DFT results

* clean Mo(110), surface Mo atom (bonded to 10 Mo, and to Cl and Al of the adsorbate; 0.1 Å above the adsorbate-free surface's top heavy atom) beside reacted AlMe2Cl (split into C2H6Al (on Mo) and Cl (on Mo)), coverage 0.89 per nm²: PBEsol ΔSCF on r2SCAN+rVV10 geometries (remark: its lab check passed, but had no case like this; other products may be lower) Mo 3d5/2 binding energy (referenced to the Fermi level, calibrated to one measured line) 227.78 eV, EB(Mo 3d5/2) − EB(substrate Mo 3d5/2) -0.12 eV
* amorphous In-Ga-Zn oxide (In:Ga:Zn = 2:1:1), O atom (bonded to 1 In, 1 Ga and 2 Zn; to 1 In, 1 Ga and 1 Zn without the defect; 3.23 Å from the defect) at an O vacancy holding one H (charge -1; as H on metal; the missing O was bonded to 1 In, 1 Ga and 1 Zn; nearest metals Zn at 1.9 Å, In at 2.2 Å, Ga at 2.4 Å, Ga at 3.0 Å and Ga at 3.4 Å): r2SCAN (remark: not checked against measurements; a learned potential made the glass; metals trap two of the electrons, and in HSE06 such forms are almost never as stable as charge +1; includes a lasting rearrangement of the glass; without the cell's charged background, about 0.2 eV higher per unit of positive charge; with the core hole its sign may differ) O 1s binding energy shift in the initial-state approximation, relative to the O mean in the pristine film -0.47 eV, ΔEB(O 1s, initial state) with respect to the same site in the defect-free cell 0.06 eV
* reaction Ir(MeCp)(chd)(g) → Ir(s) + chd(g) + cyclo[C(CH2)CHCHCHCH](g) + 1/2 H2(g), chd: 1,3-cyclohexadiene: rev-vdW-DF2 (remark: this method missed its lab check, putting depositions too far uphill) E_elec(products) − E_elec(reactants) 0.82 eV, reaction free energy at 200 °C with each gas at 1 bar -0.53 eV, reaction free energy at 300 °C with each gas at 1 bar -0.78 eV, reaction free energy at 400 °C with each gas at 1 bar -1.02 eV
* amorphous phase of In-Ga-Zn-O with 1:3:6 cation stoichiometry, O atom (neighbours Ga at 1.90 Å (which has 3 O), Zn at 1.93 Å (4 O), Zn at 1.99 Å (4 O), Zn at 2.28 Å (5 O); 2.73 Å from the defect) at an O vacancy (charge +1; the missing O was bonded to 2 Ga and 1 Zn; nearest metals Ga at 1.8 Å, Zn at 2.2 Å, Ga at 2.3 Å, Zn at 3.1 Å and Ga at 3.1 Å): LAK on r2SCAN geometries (remark: a learned potential made the glass; it may ionize in a larger cell; this form is never the stable one in HSE06) s-projected atomic spin population (PAW sphere) 0.008 electrons, p-projected spin density integrated over the atomic PAW sphere 0.060 electrons
* amorphous In-Ga-Zn oxide (In:Ga:Zn = 3:1:2), O atom (neighbours Zn at 1.95 Å (which has 4 O), In at 2.06 Å (6 O), In at 2.08 Å (5 O)), defect-free, quenched sample 7: r2SCAN ΔSCF (remark: not checked against measurements; a learned potential made the glass) O 1s BE shift vs. mean O BE of the defect-free film -0.37 eV
* adsorbed Al(N(CH3)2)2[MeC(NMe)2] on the aluminum/scandium-terminated (111) surface of Al3Sc, Me-amd: N,N'-dimethylacetamidinate: detailed balance with unit sticking on r2SCAN+rVV10//rev-vdW-DF2 (remark: the same calculation in rev-vdW-DF2 missed its lab check on binding energies) lg(k_des/s⁻¹) at T = 200 °C 1.6, lg(k_des/s⁻¹) at T = 300 °C 5.0, lg(k_des/s⁻¹) at T = 400 °C 7.3
* amorphous InGaZnO4 of low density (4.75 g/cm³), O atom (bonded to 3 Ga; to 3 Ga and 1 Zn without the defect; 3.75 Å from the defect) at interstitial H (charge -1; as H on metal; nearest metals In at 1.9 Å, In at 1.9 Å, Ga at 3.2 Å, Ga at 3.2 Å and Zn at 3.3 Å): HSE06 on r2SCAN geometries (remark: such values missed their lab check; a learned potential made the glass; usually not the lowest form at this charge; includes a lasting rearrangement of the glass) C_Q(¹⁷O) 5.55 MHz
* wurtzite-structure AlN containing 16.7 at.% magnesium and 16.7 at.% silicon relative to total cations, (0001) film at -2% biaxial strain, one quasi-random Al32Mg8Si8N48 cell: r2SCAN+rVV10 effective coordination number of N 3.7, average bond length lav of N 1.853 Å
* W (tungsten) (Im-3m), Be_{W}: PBEsol (remark: this method missed its lab check) change in defect formation energy at -1.5% volumetric strain under hydrostatic deformation -147 meV, change in defect formation energy at +1.5% volumetric strain under hydrostatic deformation 132 meV, E_f(ε) − E_f(0) for biaxial strain ε = -2% in the (110) plane -274 meV, E_f(ε) − E_f(0) for biaxial strain ε = +2% in the (110) plane 164 meV, ΔE^f (σ ∥ [100], ε = -1%) -51 meV, ΔE^f (σ ∥ [100], ε = +1%) 33 meV
* gas-phase reaction ZrEtCl3 → ZrHCl3 + C2H4: r2SCAN-D4//PBE0-D3(BJ) (remark: not checked against measurements; the saddle lies below the separated products) ΔH‡ (298 K), one step 119.7 kJ mol⁻¹
* the intermediate in the aqueous cleavage of the Zr-O bond of Zr(OH)2F-OZr(OH)3 (a cluster model of ZrO2) by F⁻, 3 further explicit waters, etchant at 1 mol/L, a path on which the metal first binds the new group; at this point: with the bond whole and a new group other than water on the metal: ωB97M-V/SMD//B3LYP-D4 Wiberg bond index of the Zr–O bond to the leaving group 0.41, q_IAO(central Zr) 1.77 e, net atomic charge of the leaving O from IAO population analysis -0.84 e
* H3O⁺-mediated hydrolysis of the Si–C bond of the SiC or SiCO model cluster Si(OH)F2-CH2SiH3 in water, 3 further explicit waters, etchant at 1 mol/L, associative path: r2SCAN-D4/SMD//B3LYP-D4 (remark: this method missed its lab check; a structure keeps a stray imaginary mode; probably too high, as the hydronium must stay beside the bond) Gibbs free energy of the intermediate (adduct) relative to the separated reactants at 25 °C 56.5 kJ mol⁻¹